crystal, symmetry, case, method, theoretical E_g (direct) [eV]
GaB4P5, R3m, -1% biaxial strain in the (0001) plane, GFN1-xTB (tight binding), 1.044
BaSrO2, P-6m2, -, HSE06@PBE, 4.478